Calculated properties

DFT-r2SCAN gives the PtGd₂Ge₂(2 0 1̄) surface (C2/m) a surface energy per unit area of 0.92 J/m^2.